HSE06@PBE predicts that AlInN3Y [#8] has a calculated band gap of 3.00 eV.